| formula | symmetry | method | result |
|---|---|---|---|
| Nb2InB | P63/mmc | DFT (r2SCAN) | total magnetic moment per atom 0.00 μ_B/atom |
| monoclinic Ca7Ge3N2 | C2/m, no. 12 | DFT (r2SCAN) | enthalpy of formation -0.86 eV/atom |
| monoclinic CuCdAlTe3 | Cm, no. 8 | DFT (r2SCAN) | shear modulus G 21 GPa; Young's modulus E 56 GPa |
| tetragonal ZnTa2O6 | P42/mnm, no. 136 | hybrid DFT (HSE06) | enthalpy of formation -2.64 eV/atom |